First-principles data

Within r2SCAN+rVV10, a single W adatom on the Mo(110) surface whose outermost layer is one-quarter Ta (remark: the added element's arrangement is assumed) is found to have an adatom–Mo bond length (shortest) at the most stable site of 2.42 Å, a vertical distance above the outermost atom of the clean surface, at the minimum-energy site of 1.74 Å, a Bader charge at the preferred adsorption site of -0.27 e and an adatom spin moment magnitude (Hirshfeld) at the preferred adsorption site of 0.00 μB.